Sc₃HfSn₂C₂ in P3m1, No. 156, (112̄0)-oriented surface, 5.0 Å film / HSE06 / calculated energy band gap 0.00 eV
MoRh₂ in Pnma, No. 62, (001)-oriented surface, 8.2 Å film / HSE06 / workfunction 4.21 eV